DFT results

With ωB97X-D3(BJ), we obtain for the transition state for the gas-phase protolysis reaction Ta(CH3O)2Br3 + CH3OH → Ta(CH3O)3Br2 + HBr (singlet path) an interatomic distance R(H-Br) of the incipient bond of 1.52 Å and a Mayer bond index for the forming H-Br bond of 0.76.